formula; symmetry; functional; root-mean-square displacement of Mg along one axis at 298 K [Å]; root-mean-square displacement of B along one axis at 298 K [Å]; root-mean-square displacement of S along one axis at 298 K [Å]; root-mean-square displacement of O along one axis at 298 K [Å]
Mg4B2S6O25; P-3; DFT (r2SCAN); 0.082; 0.075; 0.072; 0.101